First-principles data

1. NbW2C3 in P-6m2: DFT-r2SCAN logarithmic mean energy of the phonons that couple in r2SCAN 26.5 meV, London penetration depth without defects in r2SCAN 64 nm, coherence length without defects in r2SCAN 160 nm, spread of the superconducting gap over the Fermi surface in r2SCAN 82 %, product of λ and the phonons' mean square energy in r2SCAN 741 meV²
2. LiPd₃H₄ in Pbam: DFT-r2SCAN logarithmic mean energy of the phonons that couple in r2SCAN 29.6 meV, London penetration depth without defects in r2SCAN 52 nm, coherence length without defects in r2SCAN 1109 nm, product of λ and the phonons' mean square energy in r2SCAN 2893 meV²